DFT results

compound	symmetry	functional	transverse sound velocity v_t of the polycrystalline aggregate [km s⁻¹]	Θ_D (elastic) [K]
orthorhombic SrCaMgAs₂	Cmc2₁, orthorhombic	GGA-PBEsol	2.732	304.4
Fr4AgBr3	Cmmm	GGA-PBEsol	0.960	86.67
monoclinic CuAgGa₂Br₈	C2, monoclinic	HSE	0.953	96.45
orthorhombic MgTiZnGa	Pmmm, orthorhombic	HSE	3.436	447.5
orthorhombic ordered Hf₀.₅Zr₀.₅Pd	Pmmm, orthorhombic	HISS	1.491	190.6
Mo4AsP7	P3m1	GGA-PBEsol	3.660	479.2
rhombohedral ordered Zn₀.₅Hg₀.₅TiO₃	R3, rhombohedral	BLYP	2.211	324.0
orthorhombic ZnThN₂	Pmmn, orthorhombic	rVV10+SOC	2.255	298.5
orthorhombic LiCd₂InTe₂Se₂	Fmm2, orthorhombic	optB88-vdW	1.594	168.4
monoclinic Ag₂SnPbBr₆	Cm, monoclinic	GGA-PBEsol	0.848	87.41
tetragonal LiAgZnGeTe₄	I4̄, tetragonal	GGA-PBEsol	1.592	172.9
B1 MgS	-	GGA-PBEsol	4.524	575.3
cubic Ca₅Mg₃Si₄	P4̄3m, cubic	PET-OMAD-S (machine-learned potential)	3.546	394.4
rhombohedral Zr₂VGa₃	R3̄m, rhombohedral	HSE	3.600	457.4
orthorhombic TaNbRh₂In	Cmcm, orthorhombic	PET-OMat-S (machine-learned potential)	1.807	235.1
Mg2CdZnS4	P-42m	PET-OMat-S+D3(BJ) (machine-learned potential)	2.475	294.8